α-cristobalite SiO₂(101) slab bearing 4.9 single silanols (≡Si-OH) per square nanometer of surface, band of the Si-O stretch of OH bonded to Si (mixed with the motion of the slab's own bonds; one mode per cell) at the reacting site after the step O-H* + InMe3 → O-InMe2* + CH4, 1.6 nm² supercell by rev-vdW-DF2 (remark: not checked against measurements; the product may have lower forms) => infrared band strength per cell for out-of-plane polarisation 38 km/mol
silicon (100)-(2×1) surface with one OH group and one hydrogen atom per dimer and the groups lined up on one side of the row, band of the Si-O stretch of OH bonded to Si (one mode per cell) at the reacting site after the step O-H* + Hf(NEtMe)4 → O-Hf(NEtMe)3* + HNEtMe, 1.2 nm² supercell by GGA-PBEsol (remark: not checked against measurements; the product may have lower forms; rough, from few k-points) => total in-plane IR intensity per cell (both components added) 26 km/mol